Task: estimate the r2SCAN result for monoclinic Hf4Co2Ga5 (P2/m).
Answer: hafnium 5d density of states at the Fermi energy per eV per hafnium atom 0.55, cobalt 3d density of states at the Fermi energy per eV per cobalt atom 0.39, gallium 4s density of states at the Fermi energy per eV per gallium atom 0.029 and gallium 4p density of states at the Fermi energy per eV per gallium atom 0.23

Q: What does r2SCAN give for tetragonal Y2Ni4Ga3Si (P-4m2)?
A: The yttrium 4d density of states at the Fermi energy per eV per yttrium atom is 0.65, the nickel 3d density of states at the Fermi energy per eV per nickel atom is 0.44, the gallium 4s density of states at the Fermi energy per eV per gallium atom is 0.046, the gallium 4p density of states at the Fermi energy per eV per gallium atom is 0.41 and the silicon 3p density of states at the Fermi energy per eV per silicon atom is 0.27.

Q: What does r2SCAN give for tetragonal Ti2Pd2Ag2InAl (P-4m2)?
A: The titanium 3d density of states at the Fermi energy per eV per titanium atom is 1.21, the palladium 4d density of states at the Fermi energy per eV per palladium atom is 0.18, the silver 4d density of states at the Fermi energy per eV per silver atom is 0.085, the indium 5s density of states at the Fermi energy per eV per indium atom is 0.013, the indium 5p density of states at the Fermi energy per eV per indium atom is 0.17 and the aluminum 3p density of states at the Fermi energy per eV per aluminum atom is 0.29.

Task: estimate the r2SCAN result for orthorhombic La2NiIrGe4 (Amm2).
Answer: lanthanum 5d density of states at the Fermi energy per eV per lanthanum atom 0.50, lanthanum 4f density of states at the Fermi energy per eV per lanthanum atom 0.091, nickel 3d density of states at the Fermi energy per eV per nickel atom 0.59, iridium 5d density of states at the Fermi energy per eV per iridium atom 0.41, germanium 4s density of states at the Fermi energy per eV per germanium atom 0.050 and germanium 4p density of states at the Fermi energy per eV per germanium atom 0.28